Calculated properties

Calculations on ScSb (Fm-3m) (on the lattice of ScBi) with optB88-vdW yield a C44 of 25.09 GPa.